Simulation summary

1. amorphous InGaZnO4, O atom (neighbours Zn at 1.93 Å (which has 4 O), Ga at 1.95 Å (4 O), Zn at 2.11 Å (5 O), In at 2.22 Å (6 O); 3.79 Å from the defect) at interstitial H (charge -1; as H on metal; nearest metals Ga at 1.9 Å, In at 1.9 Å, Ga at 3.2 Å, Ga at 3.2 Å and Ga at 3.4 Å): HSE06 ΔSCF on r2SCAN geometries (remark: not checked against measurements; a learned potential made the glass; usually not the lowest form at this charge; includes a lasting rearrangement of the glass; without the cell's charged background, about 0.2 eV higher per unit of positive charge) core-level O 1s binding-energy shift (relative to its element's mean in the defect-free film) -0.61 eV